Compound  Space group  System  Theory  Remark  Result
H₂S-covered zinc-blende ZnS(110) (one molecule per topmost Zn, degree of dissociation into SH and H equal to 1/3)  -  band of the Si-S stretch of SH bonded to Si and Zn (one mode per cell) at the reacting site after the step S-H* + SiMe3(NMe2) → S-SiMe3* + HNMe2, computational cell 1.2 nm² in area  rev-vdW-DF2  the product may have lower forms  vibrational frequency in the harmonic approximation 405 1/cm
SiH₃N(CH₃)₂* → N(CH₃)₂* + SiH₃* over CoSi(100) terminated by Co and Si, cyclopentadienyl precoverage 1.9 nm⁻²  -  slab area 1.56 × 10⁻¹⁴ cm² per cell  harmonic transition-state theory on r2SCAN+rVV10//rev-vdW-DF2  the same calculation in rev-vdW-DF2 missed its lab check on clean surfaces' barriers; the slab's lower magnetic state isn't used; may be too fast, as any rise to the separated fragments isn't counted  log10 of the probability of reaction per impinging gas molecule at 300 °C, provided the layer does not block it 0.0
uncovered (111) face of aluminum  -  band of the C-H stretch of CH bonded to two C (4 modes per cell) at the reacting site after the step RuCp2 → Ru(C5H5)* + C5H5*, computational cell 1.1 nm² in area  r2SCAN+rVV10  such values missed their lab check in r2SCAN+rVV10; the product may have lower forms  intensity-weighted average harmonic wavenumber 3202 1/cm; fundamental frequency in the Morse oscillator model 3076 1/cm; harmonic wavenumber with deuterium substituted for hydrogen 2377 1/cm
O-vacancy defect close to the Al₂O₃ (amorphous)/ZnO(112̄0) heterointerface  -  at a depth of 5.3 Å in amorphous Al₂O₃ from interface 1, 3-fold coordinated by Al  TASK  one site in one model; includes a wider rearrangement of the stack; not converged with the cell's size; a lower structure may be missing; the same calculation in HSE06 missed its lab check  disproportionation energy U_eff for 2 D^q → D^(q+1) + D^(q−1), q = +1 -1.90 eV
second transition state in the aqueous oxidation of the Si-C bond of Si(OSiH3)(OH)2-CH3 (a cluster model of a low-k organosilicate) by peracetic acid  -  3 further explicit waters, etchant at 1 mol/L, multistep oxidation; at this point: C-O forms, Si-C breaks, O-O breaks and 3 H transfers  B3LYP-D4/C-PCM  -  Si–C distance to the leaving group 2.037 Å; imaginary frequency magnitude 520 1/cm
As vacancy near the interface of Al₀.₂₅Ga₀.₇₅As strained in-plane to the GaAs(001) lattice  -  d_int = 2.1 Å in Al₀.₂₅Ga₀.₇₅As (interface #1), 1NN shell: 1 Al, 3 Ga  HSE06 hybrid DFT  one site in one model; this method missed its lab check  isotropic hyperfine coupling constant A_iso of the 69Ga nucleus with the most spin density, charge state 0 1498.8 MHz
amorphous Ga-Zn oxide (Ga:Zn = 1:5)  -  Zn atom (bonded to 4 O; 2.39 Å from the defect) at an O vacancy holding one H (charge +1; as H on metal; the missing O was bonded to 1 Ga and 3 Zn; nearest metals Ga at 1.7 Å, Zn at 2.0 Å, Zn at 2.3 Å, Zn at 2.4 Å and Zn at 3.4 Å)  HSE06 on r2SCAN geometries  such values missed their lab check; a learned potential made the glass  QCC C_Q for Zn-67 31.1 MHz
beta-Si3N4  P63/m  Hf on Si's site next to interstitial O, net spin 1 μB at charge -1 and 0 μB at charge -2, in a metastable form at charge -2  r2SCAN meta-GGA  one charge is never the lowest (negative U)  mass-weighted atomic displacement between the relaxed -1 and -2 charge states 2.94 amu^½ Å; largest single-atom relaxation between charge states -1 and -2 0.26 Å
beta-Ga₂O₃  -  hydrogen at an interstitial site paired with oxygen-site carbon, at the O site with 3 Ga neighbors (average distance 1.91 Å), spin moment 0 μB in the +1 charge state and 1 μB in the 0 charge state, with the +1 charge state in a metastable structure  HISS  a lower electronic state was found; one charge is never the lowest (negative U); such values missed their lab check  vertical absorption energy for exciting an electron from the defect at charge 0 to the conduction band 4.87 eV
initially bare Ir(100), after adsorbing 10.2 Br per nm²  -  reaction HBr(g) → Br(surface) + 1/2 H2(g), 1.18 nm² cell  r2SCAN+rVV10  this method missed its lab check  mean differential reaction energy over the range from zero to this coverage -1.13 eV
cubic NbC  Fm3̄m  niobium-site bismuth  optB86b-vdW on r2SCAN geometries  not checked against measurements  dissolution energy of Bi with elemental bulk Bi and Nb as reference states 7.38 eV
uncovered (111) face of palladium  -  Ti atom (in Cl3Ti; bonded to 3 Cl, and to 3 Pd of the surface) of the adsorbed product of the step TiCl4 → TiCl3* + Cl*, surface coverage 0.95 nm⁻²  RPBE ΔSCF on r2SCAN+rVV10 geometries  not checked against measurements; the product may have lower forms; less sure for a transition metal in a compound  Ti 2p3/2 BE shift from Ti with 4 bonded Cl neighbors in TiCl₄ vapor (WF of the adsorbate-free surface added) -4.34 eV
Ge(001)-(2×1):Cl surface, apart from the reacting sites  -  reaction SiH3CH3(g) → SiH3* + CH3* (dissociative adsorption) at the two atoms of one dimer (bare Ge and bare Ge), slab model with a 2.56 nm² lateral cell  transition-state theory on HSE06-D3(BJ)//r2SCAN+rVV10  r2SCAN+rVV10 missed its lab check on barriers; a higher saddle may lie on the way  log10 of the number of barrier crossings per second per free site from the gas at 1 Torr, 300 °C -5.0; log10 of the number of barrier crossings per second per free site from the gas at 1 Torr, 400 °C -4.0; log10 of the number of barrier crossings per second per free site from the gas at 1 Torr, 500 °C -3.3; log k (base 10, s⁻¹) referenced to the adsorbed state, T = 300 °C -2.6; log k (base 10, s⁻¹) referenced to the adsorbed state, T = 400 °C -0.5; log k (base 10, s⁻¹) referenced to the adsorbed state, T = 500 °C 1.2
the reactant complex of the gas-phase ligand exchange SiH(OCH3)3 + AlH3 → SiH2(OCH3)2 + AlH2(CH3O)  -  singlet  PW6B95-D3(BJ)//ωB97X-D3(BJ)  not checked against measurements  relative enthalpy at 298 K (vs. separated reactants) -96.0 kJ/mol
CH₃CH(CH₃)NCHCHNC(CH₂)CH₃ adsorbate on NiAl(100), Al-terminated  -  -  r2SCAN+rVV10//rev-vdW-DF2  the same calculation in rev-vdW-DF2 missed its lab check  adsorption energy E_ads (negative = bound) -5.39 eV; formation energy (gas-phase references: CH₄, NH₃, H₂) 5.48 eV
the reaction TiI4* + Si* → TiI3* + SiI* on Si/Ti-terminated Ti5Si3(0001)  -  -  r2SCAN+rVV10//rev-vdW-DF2  the same calculation in rev-vdW-DF2 missed its lab check; run without spin, with rev-vdW-DF2's change with spin added; the program warned about an electronic state; only an estimate, as no saddle converged  E_act vs. separately adsorbed reactants 0.61 eV
hydroxylated α-cristobalite SiO₂(101) (single silanols, 4.9 OH/nm²)  -  band of the Si-O stretch of O bonded to Si and Sn (mixed with the Sn-O stretch of O bonded to Si and Sn; one mode per cell) at the reacting site after the step Sn-O-H* + HfCl4 → Sn-O-HfCl3* + HCl (earlier: SnCl4 binds at O-H and loses Cl as HCl, then H2O replaces the grafted group's Cl with OH, releasing HCl (three times)), computational cell 1.6 nm² in area  GGA-PBEsol  the product may have lower forms  mean bond length ⟨r⟩ of the stretching bonds 1.624 Å
gaseous ZrPh(OMe)3  -  name: trimethoxo(phenyl)zirconium  ωB97M-V//ωB97X-D3(BJ)  not checked against measurements; the ion is at best metastable  AEA -0.14 eV; anion VDE 0.80 eV
amorphous InGaZnO₄ (a-InGaZnO₄)  -  Ga atom (bonded to 4 O; 3.59 Å from the defect) at an O vacancy (charge +2; the missing O was bonded to 1 In, 1 Ga and 2 Zn; nearest metals Zn at 2.2 Å, Zn at 2.4 Å, Ga at 2.5 Å, In at 2.6 Å and Ga at 3.5 Å)  r2SCAN meta-GGA  not checked against measurements; a learned potential made the glass; without the cell's charged background, about 0.2 eV higher per unit of positive charge; with the core hole its sign may differ  Ga 1s XPS binding energy shift (initial-state approximation) referenced to the mean of all Ga sites in the defect-free film 0.14 eV; defect-induced initial-state shift in the Ga 1s binding energy of the same atom 0.03 eV
antiferrodistortive TiSrO₃  -  titanium-site tungsten, charge +1, spin 1/2, about C1 symmetry, nucleus: Ti with 6 O at 1.88 to 2.03 Å, 3.95 Å from the atom with the most spin  r2SCAN on HSE06 geometries  hardly checked against measurements for such a metal; much of the isotropic part may be the PAW potential's error; some of the distortion may be the host's own; the orbital term is left out, and may be large; in a test radical the isotropic part was over 25% off the all-electron value  A_iso(⁴⁷Ti) 1.93 MHz
SiH(CH₃)₃* → Si(CH₃)₃* + H* on acac-precovered Ru(0001) (2.5 acac/nm²)  -  1.59 nm² cell, acac: acetylacetonate  harmonic transition-state theory on rev-vdW-DF2  this method missed its lab check on clean surfaces' barriers; the barrier may be far too high, as the top wasn't joined to the reactant; no saddle, as the path falls straight to the products; may be too fast, as any rise to the separated fragments isn't counted  base-10 logarithm of the forward reaction rate constant in s⁻¹ at 200 °C 7.3; base-10 logarithm of the forward reaction rate constant in s⁻¹ at 300 °C 8.0; base-10 logarithm of the forward reaction rate constant in s⁻¹ at 400 °C 8.5
amorphous In-Ga-Zn oxide (In:Ga:Zn = 1:3:2)  -  O atom (bonded to 1 In, 1 Ga and 1 Zn; 2.55 Å from the defect) at interstitial H (charge -1; as a hydroxyl; nearest metals Zn at 2.4 Å, Zn at 2.4 Å, Zn at 2.4 Å, Ga at 2.6 Å and In at 2.7 Å)  r2SCAN meta-GGA  such values missed their lab check; a learned potential made the glass; metals trap two of the electrons, and in HSE06 such forms are almost never as stable as charge +1; includes a lasting rearrangement of the glass  ¹⁷O quadrupole coupling constant (C_Q) 5.33 MHz; asymmetry ηQ of the quadrupole coupling tensor 0.25
aqueous conversion of [Co(C3H3O4)(H2O)5]²⁺ (octahedral, singlet, ligand bound by 1 carboxyl O, protonated at carboxyl O) to [Co(C3H4O4)(OH)(H2O)4]²⁺ (octahedral, quintet, ligand bound by 1 carboxyl O, protonated at carboxyl O ×2)  -  balanced by liquid water; ligand, in any protonation state: malonate  LC-ωPBE-D3(BJ)/SMD//B3LYP-D4 with no outer waters  not checked against measurements  standard ΔG at 25 °C 33.5 kJ/mol
Ga on Al's site near the interface of amorphous Al2O3 on amorphous InGaZnO4  -  4.9 Å into the amorphous Al2O3 from interface 2, at a site bonded to 5 O, Fermi level at the VBM of amorphous InGaZnO4, against α-Ga and fcc Al  HSE06 hybrid DFT  one site in one model; a hybrid's energy for a metal is a doubtful reference; not checked against measurements  ΔEf, charge state 0 2.97 eV
bare rutile TiO2(110)  -  reaction H2S → SH* + H* (dissociative adsorption), 1.15 nm² cell  transition-state theory on rev-vdW-DF2//r2SCAN+rVV10  r2SCAN+rVV10 missed its lab check on barriers; sensitive to the slab's thickness  log k (base 10, s⁻¹) referenced to the adsorbed state, T = 100 °C 11.2; log k (base 10, s⁻¹) referenced to the adsorbed state, T = 200 °C 11.4; log k (base 10, s⁻¹) referenced to the adsorbed state, T = 300 °C 11.5; log k (base 10, s⁻¹) referenced to the adsorbed state, T = 400 °C 11.6
tetragonal HfSiO₄  I4₁/amd  oxygen monovacancy paired with silicon-site phosphorus, charge -1, atom: P with 2 O at 1.65 Å and 1 Si at 2.36 Å, part of the defect  HSE06 ΔSCF on r2SCAN geometries  such values missed their lab check, which had only other elements  P 2p core-level binding energy shift relative to substitutional P on the Si site in charge state +1 -4.57 eV
Si₂N₂O (amorphous, surface groups per nm²: 1.7 NH₂, 3.4 OH, 3.4 NH)  -  etch step (*NH)(*O)SiF2 + HF(g) → (*NH)SiF3 + *OH (HF breaking the Si-O back bond; once the site has reacted with 1 HF), at the Si (initially F 1.58/1.60 Å, O 1.62 Å, N 1.68 Å) where the 1.62 Å bond breaks, 1.18 nm² cell area  r2SCAN+rVV10  its edge-sharing tetrahedra may be unusually reactive; one patch of a glass that a learned potential made; one site of one small amorphous model; the surface is metastable, as it has a lower form  Δμ⊥ per cell (initial surface → adsorbed products, outward positive) -0.57 e Å
trigonal Al₃Ni₂  P3̄m1  lanthanum diffusion by exchange with a vacancy, replacing nickel, with a nickel-site vacancy as its partner  r2SCAN meta-GGA  -  magnetic moment of La at the transition state 0 μB; relaxation volume at the saddle point 16.4 Å3; d_min(La-Ni) at the TS 2.62 Å; d_min(La-Al) at the TS 3.15 Å
surface reaction of Cu(1-dimethylamino-2-propoxide)2*, Cu(dmap)2* → Cu(CH₃N(CH₃)CH₂C(CH₃)O)(dmap)* + H*, on Al-terminated θ-CuAl₂(001) with 2.7 C₂H₅ per nm² already adsorbed  -  1.83 nm² cell, dmap: 1-dimethylamino-2-propoxide  rev-vdW-DF2  further bonds break past the saddle  C-H bond length in the transition state (breaking bond) 1.97 Å; imaginary frequency of the transition state (magnitude, rigid slab) 427 1/cm; total net Bader charge of the adsorbed species in the TS geometry -2.72 e; ΔZPE‡ (forward) -0.20 eV
cubic Y₂O₃  -  yttrium-site vanadium, charge -1, spin 3/2, on the Y site with 6 O at a mean 2.28 Å, about S6 symmetry, nucleus: V with 6 O at 2.27 Å, part of the defect and with the most spin  HSE06 hybrid DFT  -  site spin magnetisation (Voronoi-cell integration) 2.772 electrons; integrated s spin density inside the atomic PAW sphere 0.017 electrons; atomic p spin population ρp (PAW sphere) 0.012 electrons; d-orbital spin population in the atom's PAW sphere 2.618 electrons
2H-AlN  -  nitrogen-site antimony, M_tot = 0 μ_B at q = +6, M_tot = 1 μ_B at q = +5  HSE06 hybrid DFT  one charge is never the lowest (negative U); an unsure charge correction  mass-weighted atomic displacement between the relaxed +6 and +5 charge states 2.87 amu^½ Å; largest single-atom relaxation between charge states +6 and +5 0.22 Å
S substituting for Co at the symmetric Σ3 [11̄0] tilt grain boundary with (112) boundary plane in fluorite CoSi₂  -  solute on the Co site 1.1 Å away from the interface plane, boundary area of 1.04 nm² per solute atom  r2SCAN meta-GGA  not checked against measurements  segregation energy relative to a substitutional site in bulk CoSi₂ (negative = favorable segregation) -0.44 eV